First-principles data

formula  symmetry  system  functional  result
Ti2Rh4Ni2B  I4/mmm  (101) surface, 4.4 Å film  r²SCAN+rVV10  work function 5.18 eV
SnGePb6  P-42m  -  DFT (PBEsol)  density of states within about 0.4 eV of the Fermi level 0.286 states/eV per atom
Pd5BiSe2  I4/mmm, #139  two-dimensional crystal, thickness 1 layer  r²SCAN+D3(BJ)  energy of formation -0.19 eV/atom
HfZrSbAs  P63mc  -  optB86b-vdW  density of states within about 0.4 eV of the Fermi level 0.317 states/eV per atom
Au5In  P4/mmm  -  DFT (PBEsol)  density of states within about 0.4 eV of the Fermi level 0.334 states/eV per atom
barium zincate (BaZnO2)  Pna21, #33  (010) facet, slab thickness = 7.3 Å  PBEsol+D3(BJ)  calculated smallest direct gap 2.463 eV
Au4Sn2Bi3  C2/m, #12  -  r2SCAN meta-GGA  shortest distance between two atoms 2.785 Å
MgHfNiCu  F-43m, #216  Mn-on-Cu substitution, 1/8 substitution  r2SCAN meta-GGA  substitution energy 0.99 eV